First-principles data

## amorphous 5:1:6 indium-gallium-zinc oxide, Zn atom (bonded to 4 O; 2.75 Å from the defect) at interstitial H (charge +1; as a hydroxyl; nearest metals Zn at 2.4 Å, Ga at 2.6 Å, Zn at 2.6 Å, Zn at 2.7 Å and In at 2.8 Å)
LAK on r²SCAN geometries results
remark: such values missed their lab check; a learned potential made the glass
quadrupole coupling C_Q of ⁶⁷Zn: 21.5 MHz

## Ga vacancy near the HfO2/GaAs(110) interface, 5.0 Å deep in GaAs at the lower interface 2, GaAs(110)/HfO2, 4 As neighbours
TASK results
remark: one site in one model; the same calculation in HSE06 missed its lab check
transition level above valence band of GaAs (-2/-3): 0.65 eV

## interstitial O near the interface of amorphous HfO2 on amorphous Al2O3, 1.8 Å into the amorphous HfO2 from interface 1, bonded to 2 Al + 1 O at charge +2, bonded to 4 Al at charge -2
HSE results
remark: one site in one model; shallow levels aren't counted; the defect moves or rebonds away from this site; its depth differs with its charge
stable charge with the Fermi level at the VBM of amorphous HfO2: 2 e
stable charge with the Fermi level at the CBM of amorphous HfO2: -2 e

## (101) facet of SiO2 (α-cristobalite) terminated by NH2 at an areal density of 4.9 nm⁻², band of the symmetric N-H stretch of weakly hydrogen-bonded NH2 bonded to Si (2 modes per cell) at the reacting site after the step N-H* + HfCl4 → N-HfCl3* + HCl, cell area 1.6 nm²
rev-vdW-DF2 results
remark: one of several forms of this termination; the product may have lower forms
mean length of the stretching bonds: 1.025 Å

## AlH2(N(CH3)3) adsorbed on Al/Cu-terminated η2-CuAl(001) (axes b < c < a)
RPBE//rev-vdW-DF2 results
remark: the same calculation in rev-vdW-DF2 missed its lab check
formation energy (against Al(s), CH4(g), NH3(g) and H2(g)): 2.43 eV

## fivefold site on the (100) surface of ScF3, ligand transfer F* + BBr3 → Br* + BFBr2, which hands Br to a top Sc atom (originally bonded to 5 F), 1.62 nm² surface cell
ωB97M-V//r²SCAN+rVV10 results
remark: r2SCAN+rVV10 missed its lab check on barriers; a higher saddle may lie on the way; a lower path may exist; the saddle covers only a later part of the step; the saddle covers only part of the step
reverse barrier (from the adsorbed products): 1.01 eV

## reaction Ru(C2H5)Cp(CO)2* + O* → Ru(cyclo[CCHCHCHCH])(C2H5)(CO)2* + OH* on Ru(10-15) precovered with 5.9 O per nm², surface cell area 1.69 nm²
RPBE//rev-vdW-DF2 results
remark: the barrier may be far too high, as the path may not begin at the reactant's lowest pose; the layer rearranges into a higher form than its reference, and a lower one may exist; the search may have missed a lower arrangement of the layer; the clean surface's cell may differ in width
energy of the transition state less that on the clean surface, both relative to the gas: 1.97 eV

## a free-standing (-111) film of 6 cation layers cut from monoclinic (P21/c) ZrO2, bare, doped with 2 Ga for Zr and 1 O vacancy per 44 Å² cell, dopants in the second cation layer
r²SCAN+rVV10 results
remark: not checked against measurements
mean effective coordination number of Ga: 4.45
mean bond length of Ga: 1.940 Å
mean Bader charge of Ga: 1.96 e
shortest distance from Ga to Ga: 3.31 Å
shortest distance from Ga to O vacancy: 2.22 Å
mean change in the bond vectors far from the dopants: 0.09 Å

## single Mg_Si defect 5.6 Å beneath the Si-terminated ZrSi2(021) surface, lattice parameters c < a < b
rev-vdW-DF2 results
remark: this method missed its lab check on pure metals
substitution energy (Mg taken from solid Mg, Si returned to solid Si): 1.48 eV

## 2H-MoS2 (P63/mmc) with I on 6.25% of the S sites (2.3×10²¹ cm⁻³), bulk layered crystal, periodic array of neutral dopants, at the undoped r2SCAN+rVV10 lattice, no spin-orbit coupling
TASK on r²SCAN+rVV10 geometries results
remark: not checked against measurements; its carriers are neither clearly free nor bound
shift of the valence band edge on doping (aligned at the host's cores): 0.021 eV
spectral weight kept by the valence band edge: 93 %
share of the valence band edge on I: 0.4 %
shift of the conduction band edge on doping (aligned at the host's cores): -0.224 eV
spectral weight kept by the conduction band edge: 85 %
share of the conduction band edge on I: 5.2 %

## reaction Pt(CH3)3Cp(g) + 8 NH3(g) → Pt(s) + 8 HCN(g) + 15 H2(g)
ωB97M-V with measured sublimation enthalpies results
remark: this method missed its lab check
reaction enthalpy at 298 K: 13.14 eV

## diffusion of the interstitial N along the coincidence interface of Si-terminated NiSi2(111) with Ta-terminated WC-type TaN(0001), surface cell ratio 7:12, misorientation 10.9°, ε1 = -1% and ε2 = -1% in TaN
r²SCAN results
remark: this method missed its lab check; an idealized interface
migration barrier (along [-101]): 1.92 eV
migration barrier (along [1-21]): 1.92 eV
migration barrier in the easiest direction minus the bulk's: 1.50 eV
migration barrier in the easiest direction minus the bulk's, plus the segregation energy: -0.81 eV

## scission of the Si-N bond of Si(NHSiH3)F2-NHSiH3 (a Si3N4 model cluster) by HF2⁻ in aqueous solution, 3 added explicit waters, c(etchant) = 1 mol/L, along the associative path
r²SCAN-D4/SMD//B3LYP-D4 results
remark: this method missed its lab check
Gibbs energy of the third transition state relative to the separated reactants (Si-O forms, 25 °C): 18.4 kJ/mol
Gibbs energy of the fourth intermediate relative to the separated reactants (adduct, 25 °C): -3.1 kJ/mol
Gibbs energy of the fourth transition state relative to the separated reactants (Si-N breaks and H transfer, 25 °C): -1.6 kJ/mol

## 3C-carborundum, Li-for-Si substitution, q = -1, S = 2/2, without phonon–carrier scattering, n_def = 1×10²⁰ cm⁻³
HSE06 (partly with r²SCAN force constants) + T-matrix and Boltzmann transport results
remark: the same calculation in r2SCAN missed its lab check on dopants that give free carriers; the defect's scattering is probably a little low; leaves out scattering by the defect's spin or reorientation; may not be converged in the phonon mesh; rough, as its electronic state depends on the k-points
reduction of the lattice thermal conductivity at 300 K: 55 %
added thermal resistivity at 300 K: 2.3 m K/kW

## one adsorbed Cu atom on an Zn(0001) substrate
transition-state theory on PBEsol with r²SCAN+rVV10's prefactor results
remark: the same calculation in r2SCAN+rVV10 missed its lab check on barriers; only a scale, as the barrier is under 3 kT
rate per path of hopping in the easiest direction (25 °C): 6.4e+11 s⁻¹
rate per path of hopping in the easiest direction (100 °C): 8.2e+11 s⁻¹
rate per path of hopping in the easiest direction (250 °C): 1.1e+12 s⁻¹
rate per path of hopping in the easiest direction (400 °C): 1.3e+12 s⁻¹

## Al2O3 on As-terminated In0.5Ga0.5As(001), Ga atom (bonded to 1 O at 1.82 Å and 3 As at 2.50 to 2.61 Å; bonded to the added O; 2.5 Å into the In0.5Ga0.5As from the interface) at an As dangling bond (backed by one As, one Ga and one In) with O in place of the As (charge -2; 1.6 Å into the In0.5Ga0.5As from the interface) in a stack
r²SCAN ΔSCF on HSE06 geometries results
remark: atoms' shifts narrowly missed their lab check; one small model of the interface; the alloy is an ordered stand-in; includes a wider rearrangement of the stack
core-level Ga 2p binding-energy shift (relative to the mean line inside the In0.5Ga0.5As without the defect): -0.75 eV

## C1 (CaF2-type) NiSi2 with W substituted on Si sites at the Σ11 (113)[1-10] symmetric tilt grain boundary, solute coverage of one atom per 0.72 nm²
RPBE results
remark: not checked against measurements
segregation energy from its most stable form, off the lattice sites beside an empty Si site, in bulk NiSi2 (negative if bound) (most stable site): -0.69 eV

## ruthenium monoaluminide (RuAl) (No. 221), random substitution of aluminum by titanium, Al-site fraction 6%, overall site fraction 2.8/100
r²SCAN on PBEsol geometries results
density of states at the Fermi level: 0.75 states/(eV atom)

## columbium carbide (NbC) (No. 225), vacancy-mediated migration of Pd, C-site species + V_C pair, chemical-potential range cut off by elemental precipitation or spontaneous vacancies, stability against other compounds not imposed
optB86b-vdW on r²SCAN geometries results
remark: the same calculation in r2SCAN missed its lab check; diffusion in real samples may be far faster
activation energy of diffusion with equilibrium vacancies (Nb-rich): 3.02 eV
activation energy of diffusion with equilibrium vacancies (C-rich): 3.14 eV

## polar Pca2₁ HfO2 with cation-site Al and anion-site H fractions of 3.12% and 1.56% respectively, zero pressure, one Hf31AlO63H SQS
r²SCAN results
mean static permittivity (at fixed strain): 21.7
static permittivity along the long axis a (at fixed strain): 19.0
static permittivity along b (at fixed strain): 23.7
static permittivity along the polar axis c (at fixed strain): 22.4

## ScAl (Pm-3m), free-standing 0.58 nm diameter [111] nanowire, 8 atoms per repeat, as Al4Sc4
PBEsol on rescaled r²SCAN geometries results
remark: this method missed its lab check on elements' work functions; partly reconstructed from the ideal cut
work function: 3.13 eV

## amorphous Ga-Zn oxide (Ga:Zn = 1:1), Zn atom (bonded to 4 O; to 3 O without the defect; 2.19 Å from the defect) at interstitial H (charge -1; as a hydroxyl; nearest metals Zn at 2.2 Å, Zn at 2.3 Å, Ga at 2.4 Å, Ga at 2.5 Å and Zn at 2.6 Å)
r²SCAN results
remark: not checked against measurements; a learned potential made the glass; metals trap two of the electrons; includes a lasting rearrangement of the glass; without the cell's charged background, about 0.2 eV higher per unit of positive charge; with the core hole its sign may differ
initial-state Zn 1s binding-energy shift (relative to its element's mean in the defect-free film): -0.09 eV
initial-state Zn 1s binding-energy shift (relative to the same atom without the defect): -0.71 eV

## Mn/Cu(111) (single adatom, 1.5% biaxial compression)
transition-state theory on r²SCAN+rVV10 results
remark: not checked against measurements; only a scale, as the barrier is under 3 kT
rate per path of hopping in the easiest direction (25 °C): 5.8e+11 s⁻¹
rate per path of hopping in the easiest direction (100 °C): 7.1e+11 s⁻¹
rate per path of hopping in the easiest direction (250 °C): 9e+11 s⁻¹
rate per path of hopping in the easiest direction (400 °C): 1e+12 s⁻¹

## wurtzite gallium mononitride, Rh-for-Ga substitution, charge -1, spin 3/2, about C3v symmetry, nucleus: Ga with 4 N at 1.90 to 1.96 Å, 3.2 Å from the atom with the most spin, mean of 3 alike
HSE results
quadrupole coupling eQVzz/h of ⁶⁹Ga: -11.2 MHz
field-gradient asymmetry η: 0.15
net spin on the atom (in its Voronoi cell): 0.006 electrons
net d spin on the atom (in its PAW sphere): 0.004 electrons